{"compound": "CuHg2AlTe4", "space_group": "Pmn21", "system": "Fe substitutional on Cu", "method": "r²SCAN+rVV10 with HSE06 band edges", "ZPL energy for hole capture by the 0 charge state [eV]": 0.67, "dFC (hole capture, initial charge state 0) [eV]": 0.12, "vertical emission energy for radiative hole capture by the 0 state [eV]": 0.55, "FWHM at 300 K of the luminescence from hole capture by a centre of charge 0 [eV]": 0.19}
{"compound": "alpha-CuInSe2", "system": "Mn in dilute solid solution", "method": "r2SCAN meta-GGA", "remark": "it replaces In", "ΔV [Å³ per solute atom]": -8.7, "solute magnetic moment [μB]": 4.2}
{"compound": "alpha-Al2O3", "space_group": "R-3c", "system": "C on O's site next to Zr on Al's site", "method": "r2SCAN meta-GGA", "remark": "C_O–Zr_Al(+5) may not be converged; the host may rearrange around C_O–Zr_Al(+5); C_O(+4) may not be converged", "pair binding energy (C_O[+4] + Zr_Al[+1] ⇌ (C_O–Zr_Al)[+5], isolated defects minus complex) [eV]": -1.35}
{"compound": "ZnTe", "space_group": "F-43m", "system": "Te-vacancy-assisted migration of Te-site Cl, zinc-blende, q = +1", "method": "r2SCAN meta-GGA", "three-dimensional migration energy [eV]": 1.96}